First-principles data

compound & space group & case & method & remark & result \\
\hline
(01$\bar{1}$2) InF$_{3}$ surface & - & reaction In* + 3 F* + 3 Htfac(g) → In vacancy + In(tfac)3(g) + 3 HF(g) (tfac = trifluoroacetylacetonate) at a top In atom (originally bonded to 6 F), A = 1.17 nm² per surface cell & rev-vdW-DF2//r²SCAN+rVV10 & r2SCAN+rVV10 missed its lab check on which materials etch & overall ΔE per removed atom 2.91 eV \\
gaseous singlet Ir(OOH)(cod) & - & cod: 1,5-cyclooctadiene & ωB97X-D3(BJ) & a species has a lower, rearranged form; a species is a high-lying singlet, not what would really form & dipole moment 2.40 D \\
reaction Hf(HN(CH3)2)(N(CH3)2)Cp(NH)* → Hf(N(CH3)2)Cp(NH)* + HN(CH3)2* on Hf/N-terminated HfN(100) & - & - & harmonic transition-state theory on r²SCAN+rVV10//rev-vdW-DF2 & the same calculation in rev-vdW-DF2 missed its lab check on barriers & lg(k$_{fwd}$/s⁻¹) at 200 °C 11.1; lg(k$_{fwd}$/s⁻¹) at 300 °C 11.5; lg(k$_{fwd}$/s⁻¹) at 400 °C 11.8; log10 of the reverse rate coefficient in s⁻¹ per surface site at 300 °C, for unit coverages of the reacting species 1.3 \\
a-In$_{2}$O$_{3}$ & - & In atom (neighbours O at 2.05, 2.12, 2.16, 2.18 and 2.20 Å; nearest metal In at 3.17 Å; 2.13 Å from the defect) at an O vacancy (charge +2; the missing O was bonded to 4 In; nearest metals In at 2.1 Å, In at 2.1 Å, In at 2.6 Å, In at 3.0 Å and In at 3.5 Å) & HSE06 ΔSCF on r²SCAN geometries & not checked against measurements; a learned potential made the glass; without the cell's charged background, about 0.2 eV higher per unit of positive charge & In 3d BE shift vs. mean In BE of the defect-free film 0.13 eV \\
amorphous In-Zn oxide (In:Zn = 5:1) & - & O atom (bonded to 3 In; 2.71 Å from the defect) at interstitial H (charge +1; as a hydroxyl; nearest metals In at 2.6 Å, In at 2.7 Å, In at 2.7 Å, In at 2.8 Å and In at 2.8 Å) & DFT (r2SCAN) & such values missed their lab check; a learned potential made the glass & ¹⁷O quadrupolar coupling constant C_Q 3.15 MHz; η (EFG) 0.46 \\
amorphous mixed oxide of indium, gallium and zinc in the atomic proportions 1:2:1 & - & O atom (bonded to 1 In and 2 Ga; 3.03 Å from the defect) at interstitial H (charge -1; as H on metal; nearest metals Ga at 1.6 Å, Ga at 2.7 Å, Zn at 2.7 Å, Zn at 3.0 Å and Zn at 3.3 Å) & HSE06 on r²SCAN geometries & such values missed their lab check; a learned potential made the glass; usually not the lowest form at this charge & ¹⁷O quadrupolar coupling constant C_Q 5.87 MHz \\
hydroxylated monoclinic HfO2(-111), with 2.3 terminal OH, 2.3 bridging OH and 2.3 H2O per nm² & - & Ti atom (in C9H21O3Ti; bonded to 3 O, and to 3 O of the surface) of the adsorbed product of the step O-H* + Ti(OiPr)4 → O-Ti(OiPr)3* + iPrOH, coverage 0.76 per nm² & PBEsol ΔSCF on r²SCAN+rVV10 geometries & its lab check passed, but had no case like this; its calibration, in a metal, may not carry over; the product may have lower forms; less sure for a transition metal in a compound & Ti 2p3/2 core-level binding energy (CLBE, from the surface's pre-adsorption vacuum level, aligned to one measured peak) 461.93 eV \\
bcc tantalum metal & - & pair made of substitutional Ag and a monovacancy, in the most stable geometry along its diffusion pathway & DFT (r2SCAN) & the same calculation in PBEsol missed its lab check & P$_{min}$, lowest principal value of the elastic dipole tensor P$_{ij}$ (P > 0 for expansion) -12.1 eV; middle principal value of the elastic dipole tensor P$_{ij}$ (positive = expands the crystal) -12.1 eV; largest principal value of the elastic dipole tensor (positive for lattice expansion) -10.9 eV \\
amorphous ternary oxide containing gallium and zinc in a mole ratio of 5 to 1 & - & O atom (bonded to 2 Ga and 1 Zn at 1.79 to 2.01 Å), melt-quench model no. 3, without defects & DFT (r2SCAN) & such values missed their lab check; a learned potential made the glass; the sign means little, as η is near 1 & ¹⁷O quadrupolar coupling constant C_Q 4.03 MHz; η (EFG) 0.93 \\
hexagonal boron nitride & - & pair made of N-site C and N-site O, at the experimental lattice constants, +1 charge state, spin-1/2, near-Cs symmetry & PBEsol on HSE06 geometries & - & spin population summed over all B atoms 0.14 electrons; spin population summed over all C atoms 0.49 electrons; spin population summed over all N atoms 0.36 electrons; spin population summed over all O atoms 0.01 electrons \\
adsorbate-free Cu (111) facet & - & C atom (in CO; bonded to O, and to 3 Cu of the surface; one of 2 alike) of the adsorbed product of the step W(CO)5* → W(CO)4* + CO* (earlier: W(CO)6 dissociates at its bond to CO), coverage 1.14 × 10¹⁴ cm⁻² & r²SCAN+rVV10 & the product may have lower forms & C-O bond distance 1.16 Å; shortest adsorbate–surface C–Cu distance 2.03 Å; C-Cu bond length to surface (max) 2.04 Å; height above the topmost non-hydrogen atom of the adsorbate-free surface 1.5 Å \\
amorphous mixed oxide of indium, gallium and zinc in the atomic proportions 3:1:2 & - & O atom (of a hydroxyl; neighbours In at 2.14 Å (which has 6 O), In at 2.31 Å (6 O), In at 2.46 Å (6 O); H at 0.977 Å; 0.98 Å from the defect) at interstitial H (charge +1; as a hydroxyl; nearest metals In at 2.6 Å, In at 2.7 Å, In at 2.8 Å, Ga at 2.8 Å and In at 2.9 Å), broadened by 1 eV, energy scale aligned to the experimental peak of ZnO & r²SCAN with a full core hole & not checked against measurements; a learned potential made the glass & oxygen K-edge photoabsorption cross section at peak 1 of 2 1.49 Mb; oxygen K-edge photoabsorption cross section at peak 2 of 2 0.94 Mb \\
amorphous ternary oxide containing gallium and zinc in a mole ratio of 1 to 5 & - & O atom (bonded to 4 Zn; 2.65 Å from the defect) at an O vacancy (charge +2; the missing O was bonded to 5 Zn; nearest metals Zn at 2.3 Å, Zn at 2.3 Å, Zn at 2.4 Å, Zn at 2.6 Å and Zn at 2.7 Å) & DFT (r2SCAN) & not checked against measurements; a learned potential made the glass; includes a lasting rearrangement of the glass; without the cell's charged background, about 0.2 eV higher per unit of positive charge; with the core hole its sign may differ & O 1s binding energy shift in the initial-state approximation, relative to the O mean in the pristine film 0.41 eV; defect-induced initial-state shift in the O 1s binding energy of the same atom 0.54 eV \\
amorphous ternary oxide containing gallium and zinc in a mole ratio of 2 to 1 & - & O atom (neighbours Ga at 1.82 Å (which has 4 O), Ga at 1.87 Å (5 O), Ga at 1.92 Å (4 O)), defect-free, melt-quenched sample 3, broadened by 1 eV, energy scale aligned to the experimental peak of ZnO & LAK with a full core hole on r²SCAN geometries & not checked against measurements; a learned potential made the glass & oxygen K-edge photoabsorption cross section at peak 1 of 2 1.02 Mb; oxygen K-edge photoabsorption cross section at peak 2 of 2 1.23 Mb \\
Si(CH$_{3}$)(OH)$_{2}$–CH$_{3}$ + H$_{3}$O⁺(aq) (Si–C acid hydrolysis, low-k OSG cluster model) & - & dissociative mechanism, 3 additional explicit waters, etchant concentration 1 mol/L & DLPNO-CCSD(T)/CBS//B3LYP-D4 plus ωB97M-V/SMD solvation & this method missed its lab check; the change with temperature is unreliable; probably too high, as the hydronium must stay beside the bond & log10 of the per-bond transition state theory rate in s⁻¹ at 80 °C in 1 M etchant -14.1; log10 of the per-bond transition state theory rate in s⁻¹ at 160 °C in 1 M etchant -10.9 \\
(101)-oriented α-cristobalite SiO$_{2}$ with 4.9 × 10¹⁴ surface OCH$_{3}$ groups/cm² & - & Al atom (in AlCl2; bonded to 2 Cl, and to 2 O of the surface) of reacted AlCl3 (split into AlCl2 (on O) and CH3Cl (with CH3 from the slab, with no bond to the surface)), coverage 0.61 × 10¹⁴ cm⁻² & r²SCAN+rVV10 & other products may be lower & length of the shortest aluminum–chlorine bond 2.11 Å; distance from Al to its farthest bonded Cl neighbor 2.12 Å; shortest adsorbate–surface Al–O distance 1.70 Å; Al-O bond length to surface (max) 1.95 Å; height above the topmost non-hydrogen atom of the adsorbate-free surface -0.2 Å \\
single W adatom on the Mo(110) surface whose outermost layer is one-quarter Mg & - & - & transition-state theory on PBEsol with r²SCAN+rVV10's prefactor & not checked against measurements; the added element's arrangement is assumed & hopping rate per path in the easiest direction at 25 °C 1.3e-27 s⁻¹; hopping rate per path in the easiest direction at 100 °C 1.2e-19 s⁻¹; hopping rate per path in the easiest direction at 250 °C 1.5e-10 s⁻¹; hopping rate per path in the easiest direction at 400 °C 1.6e-05 s⁻¹ \\
OH-terminated α-Al$_{2}$O$_{3}$(0001) with 15.3 bridging OH nm⁻² & - & band of the bend of OH bonded to two Al (the 3rd highest in wavenumber of 3 such; one mode per cell) at the reacting site after the step O-SiMe3* + Al2Me6 → O-Al2Me5* + SiMe4 (earlier: SiMe3(NMe2) binds at O-H and loses NMe2 as HNMe2), A$_{cell}$ = 1.4 nm² & r²SCAN+rVV10 & not checked against measurements; the product may have lower forms; less sure, as it couples to atoms that were held & IR band intensity per simulation cell (electric field along the surface normal) 6.8 km/mol \\
N$_{2}$H$_{4}$ on Rh(111) with 11.9 preadsorbed F atoms per nm² & - & lateral cell area: 1.01 nm² & RPBE//rev-vdW-DF2 & the same calculation in rev-vdW-DF2 missed its lab check on clean surfaces & adsorption energy (negative values indicate binding) -1.90 eV; shift in adsorption energy vs. the clean surface (positive if weaker) -1.30 eV \\
amorphous mixed oxide of indium, gallium and zinc in the atomic proportions 1:3:6 & - & Zn atom (bonded to 4 O at 1.96 to 1.99 Å), melt-quench model no. 7, without defects & DFT (r2SCAN) & such values missed their lab check; a learned potential made the glass & C_Q(⁶⁷Zn) -11.8 MHz; η (EFG) 0.69 \\
a 4-atom Au cluster on bare RuO2(110) & - & unreacted with the surface & RPBE & the same calculation in r2SCAN+rVV10 missed its lab check; the slab's magnetism may be an artefact & ΔE(upright or heaped − flat-lying) -0.21 eV \\
ZB ZnS(110) at a coverage of 1 H$_{2}$S per top-layer Zn (2/3 as H$_{2}$S*, 1/3 as SH* + H*) & - & gain peak (mostly the antisymmetric C-H stretch of CH3 bonded to Si) in the infrared difference spectrum (after less before, reacting groups only, field normal to the surface, 20 cm-1 line width) of the step S-H* + SiMe3(NMe2) → S-SiMe3* + HNMe2, A$_{cell}$ = 1.2 nm² & r²SCAN+rVV10 & not checked against measurements; the product may have lower forms & increase in I$_{IR}$ per cell, reported as one line of the same peak amplitude 3.1 km/mol \\
RhAl & Pm-3m & in tension along [100], other stresses relaxed & DFT (r2SCAN) & this method missed its lab check; in r2SCAN an instability sets in before the peak & tensile σ$_{ideal}$ (first true-stress peak) 44.8 GPa; ratio of theoretical strength to Young's modulus (σ$_{th}$/E) 0.154 \\
polar orthorhombic (Pca21) ZrO2 with In on 6.25% of the cation sites and compensating vacancies on 1.56% of the O sites & - & (001) film at -2% biaxial strain, one quasi-random Zr30In2O63 cell, uniform polarization reversal with the polar and spacer layers swapping roles & DFT (LDA) & not checked against measurements & ferroelectric switching barrier 31.8 meV per formula unit; energy of the switched state relative to the initial state, with the dopant sites unchanged 15.7 meV per formula unit; c-axis spontaneous polarization, half the polarization change on switching 56.4 μC cm⁻² \\